DFT results

Nb3Ta gate on a-ZrO2 by r2SCAN (remark: a learned potential made the glass; this method failed a lab check: effective work function on HfO₂) -> effective work function (EWF) 3.93 eV
YZr gate on a-ZrO2 by r2SCAN (remark: a learned potential made the glass; this method failed a lab check: effective work function on HfO₂) -> effective work function (EWF) 3.56 eV
TcW gate on a-Al2O3 by r2SCAN (remark: a learned potential made the glass; this method failed a lab check: effective work function on HfO₂) -> effective work function (EWF) 4.11 eV
AlNi gate on a-SiO2 by r2SCAN (remark: a learned potential made the glass) -> effective work function (EWF) 4.11 eV, work function Φ of the detached electrode 4.33 eV, unrelaxed work of adhesion 0.669 J/m^2
Zr3Nb gate on a-Al2O3 by r2SCAN (remark: a learned potential made the glass; this method failed a lab check: effective work function on HfO₂) -> effective work function (EWF) 3.67 eV
OsTa gate on a-Al2O3 by r2SCAN (remark: a learned potential made the glass; this method failed a lab check: effective work function on HfO₂) -> effective work function (EWF) 4.00 eV
CuMo gate on a-Al2O3 by r2SCAN (remark: a learned potential made the glass; this method failed a lab check: effective work function on HfO₂) -> effective work function (EWF) 3.95 eV
Ir3Mo on amorphous HfSiO4 by r2SCAN (remark: a learned potential made the glass; this method failed a lab check: effective work function on HfO₂) -> effective work function (EWF) 4.63 eV
Rh3Pd gate on a-SiO2 by r2SCAN (remark: a learned potential made the glass) -> effective work function (EWF) 4.60 eV, work function Φ of the detached electrode 4.74 eV, unrelaxed work of adhesion 0.480 J/m^2
Tc on amorphous Al2O3 by r2SCAN (remark: a learned potential made the glass; this method failed a lab check: effective work function on HfO₂) -> effective work function (EWF) 4.17 eV
Pt3Be on amorphous SiO2 by r2SCAN (remark: a learned potential made the glass) -> effective work function (EWF) 5.00 eV, work function Φ of the detached electrode 5.27 eV, unrelaxed work of adhesion 0.544 J/m^2
CrY gate on a-HfO2 by r2SCAN (remark: a learned potential made the glass; this method failed a lab check: effective work function on HfO₂) -> effective work function (EWF) 3.28 eV
CaLa gate on a-Al2O3 by r2SCAN (remark: a learned potential made the glass; this method failed a lab check: effective work function on HfO₂) -> effective work function (EWF) 3.33 eV
Hf on amorphous Al2O3 by r2SCAN (remark: a learned potential made the glass; this method failed a lab check: effective work function on HfO₂) -> effective work function (EWF) 3.54 eV
Ru3Ga gate on a-Al2O3 by r2SCAN (remark: a learned potential made the glass; this method failed a lab check: effective work function on HfO₂) -> effective work function (EWF) 4.33 eV
Cr3Ag gate on a-ZrO2 by r2SCAN (remark: a learned potential made the glass; this method failed a lab check: effective work function on HfO₂) -> effective work function (EWF) 3.96 eV
BeNb gate on a-ZrO2 by r2SCAN (remark: a learned potential made the glass; this method failed a lab check: effective work function on HfO₂) -> effective work function (EWF) 3.84 eV
Be3Pt gate on a-HfO2 by r2SCAN (remark: a learned potential made the glass; this method failed a lab check: effective work function on HfO₂) -> effective work function (EWF) 3.69 eV
Pb3Tc on amorphous HfO2 by r2SCAN (remark: a learned potential made the glass; this method failed a lab check: effective work function on HfO₂) -> effective work function (EWF) 4.09 eV
Ti3V gate on a-ZrO2 by r2SCAN (remark: a learned potential made the glass; this method failed a lab check: effective work function on HfO₂) -> effective work function (EWF) 3.74 eV
CuTl gate on a-HfO2 by r2SCAN (remark: a learned potential made the glass; this method failed a lab check: effective work function on HfO₂) -> effective work function (EWF) 3.95 eV
HfPt gate on a-Al2O3 by r2SCAN (remark: a learned potential made the glass; this method failed a lab check: effective work function on HfO₂) -> effective work function (EWF) 3.95 eV
Hf on amorphous ZrO2 by r2SCAN (remark: a learned potential made the glass; this method failed a lab check: effective work function on HfO₂) -> effective work function (EWF) 3.73 eV
BiW on amorphous HfO2 by r2SCAN (remark: a learned potential made the glass; this method failed a lab check: effective work function on HfO₂) -> effective work function (EWF) 4.19 eV